With transition-state theory on HSE06-D3(BJ)//r2SCAN+rVV10, we obtain for the etch step (*Si)GeH2(OH) + H(g) → *Si• + GeH3(OH)(g) (H• breaking the last Ge-Si back bond, from the Ge side) on Si(111), with one H on each top Si atom (1.15 nm² cell) (remark: this method missed its lab check on barriers; a lower path may exist; for an etchant aimed at that atom, though a free one may go elsewhere; semilocal DFT tends to lower or remove radicals' barriers) a base-10 logarithm of the reaction rate in s⁻¹ per unoccupied site, starting from the gaseous reactant at 1 Torr and 25 °C of 2.6, a base-10 logarithm of the reaction rate in s⁻¹ per unoccupied site, starting from the gaseous reactant at 1 Torr and 250 °C of 3.8 and a base-10 logarithm of the reaction rate in s⁻¹ per unoccupied site, starting from the gaseous reactant at 1 Torr and 600 °C of 4.4. With transition-state theory on r2SCAN+rVV10, we obtain for the etch step (*O)2SiF2 + H(g) → (*O)SiHF2 + *O• (H• breaking the Si-O back bond, from the Si side) on α-quartz SiO2(0001) at a coverage of 9.7 F nm⁻² (1.44 nm² supercell) (remark: this method missed its lab check on barriers; a lower path may exist; semilocal DFT tends to lower or remove radicals' barriers) a base-10 logarithm of the reaction rate in s⁻¹ per unoccupied site, starting from the gaseous reactant at 1 Torr and 25 °C of -33.5, a base-10 logarithm of the reaction rate in s⁻¹ per unoccupied site, starting from the gaseous reactant at 1 Torr and 250 °C of -16.8 and a base-10 logarithm of the reaction rate in s⁻¹ per unoccupied site, starting from the gaseous reactant at 1 Torr and 600 °C of -7.9.